DFT results

At the ωB97M-V/C-PCM//B3LYP-D4 level, Si-N bond scission by aqueous HF in Si(NH$_2$)$_2$(OH)-NHSiH$_3$ (a model cluster for Si3N4) (no added explicit waters, c(etchant) = 1 mol dm⁻³, via an associative pathway) (remark: this method missed its lab check) shows a ΔG(separated reactants → product complex) at 25 °C of -62.7 kJ/mol.
According to r²SCAN-D4/SMD//B3LYP-D4, In–As bond cleavage in In(OH)$_2$(H$_2$O)-AsH$_2$ (a cluster model of InAs) by HF in aqueous solution (6 added explicit waters, c(etchant) = 1 mol/L, via initial addition of the new group to the metal) (remark: this method missed its lab check; includes the metal's uptake of water; the metal may hold too few waters) has a ΔG(separated reactants → product complex) at 25 °C of -14.6 kJ/mol.